compound; space group; system; theory; remark; result
CrSeBr; Pmmn; -; r²SCAN+rVV10; the magnetic order is undecided; "largest atomic moment 2.91 μB; magnetisation 0.49 T; lead of parallel spins over the best other order 0.0 meV per magnetic atom"
olivine-type Lu2ZnS4; -; -; r2SCAN; -; formation energy -1.93 eV/atom
CdSiF6; R-3; -; r2SCAN; -; "density 4.31 g/cm³; energy above competing phases -38 meV/atom; cohesive energy 4.43 eV/atom"
Fe31Ge; Fm-3m; -; r2SCAN; -; "shear modulus 63 GPa; Young's modulus 170 GPa"
CaY6Te8; Fm-3m; -; r²SCAN+rVV10; -; formation energy -1.66 eV/atom
(01-12)-oriented Cr5Si surface; P-3m1; treated as non-magnetic; PBEsol; -; work function 4.93 eV
BaNd2CuO5; P4/mbm; (101) surface; r2SCAN; 4f levels left out; ionization energy 3.57 eV
La8Sn5Bi; I-4; -; r²SCAN+rVV10; -; "density 6.75 g/cm³; energy above competing phases 0 meV/atom; cohesive energy 4.78 eV/atom; states at Fermi level 0.86 per eV per atom"
Sc3ZrSi8; Pmm2; -; r2SCAN; -; "density 3.71 g/cm³; energy above competing phases 49 meV/atom; cohesive energy 5.14 eV/atom; states at Fermi level 0.30 per eV per atom"
Nb5Ge; Cmmm; interstitial F; BEEF-vdW; in a cell of 12 atoms; "binding energy of one added F atom 1.40 eV; volume that one added F atom takes up 11.0 Å³"
(12-32)-oriented BaLa2O2 surface; P-3m1; -; r2SCAN; perhaps lowered by a distortion; surface energy 0.52 J/m2
Cd2Ru2O7; Fd-3m; -; HSE06; -; calculated band gap 1.49 eV
ZnHfN2; P3m1; -; HSE06; -; "calculated least direct gap 3.73 eV; calculated band gap with spin-orbit coupling 3.30 eV"
HfTiP; Pnma; -; r2SCAN; -; bulk modulus 165 GPa
KSn2Se4; Cm; -; r²SCAN+rVV10; -; formation energy -0.70 eV/atom
(001)-oriented CsNaTe surface; P4/nmm; -; r²SCAN+rVV10; -; "semilocal electron affinity 0.22 eV; semilocal ionisation energy 2.95 eV"
(0001)-oriented MnCo2 surface; P-3m1; -; r2SCAN; -; surface energy 2.15 J/m2
NiAgBi2; P-3m1; -; r²SCAN+rVV10; -; net magnetic moment 0.00 μB/atom
Cu3NbTe4; I-42m; -; r²SCAN+rVV10; another defect is cheaper; energy of the cheapest swap of two unlike atoms 1.57 eV
CaCoO2; Cmcm; -; r2SCAN; -; "density 4.42 g/cm³; energy above competing phases 166 meV/atom; cohesive energy 5.16 eV/atom"
(0001)-oriented ZnHfB4C16N16 surface; P-3m1; -; r²SCAN+rVV10; -; surface energy 0.23 J/m2
Ti2NbO6; P4_2/mnm; neutral O vacancy (VO); r2SCAN; -; change of the net moment by a vacancy 2.22 μB
(113)-oriented Mg3Ag4Sn surface; P4/mmm; -; r2SCAN; -; surface energy 0.85 J/m2
NaAlP2S6; Fdd2; -; G0W0 from r²SCAN; -; calculated excess of the least direct gap over the band gap by G0W0, before the exciton 0.06 eV
LaBi3S6; P2_1/m; -; HSE06; -; "calculated least direct gap 2.03 eV; calculated band gap with spin-orbit coupling 1.35 eV"
(101)-oriented TiNbC2 surface; C2/m; -; r2SCAN; -; work function 3.69 eV
Ti7Sn3O20; Cmmm; -; HSE06; -; calculated least direct gap 3.30 eV
Hf2ZrAs; Cmcm; -; r2SCAN; -; "shear modulus 65 GPa; Young's modulus 167 GPa"
columbite-type MgV2O6; -; -; r2SCAN; -; static dielectric constant 22.3
ScFe4Al8; I4/mmm; neutral Fe vacancy; r2SCAN; -; change of the net moment by a vacancy -1.44 μB
(111)-oriented Zr2AuSb3 surface; P-4m2; -; r2SCAN; -; work function 4.45 eV
Cs3ScF6; P4/mnc; -; r2SCAN; -; electronic permittivity by r2SCAN 2.23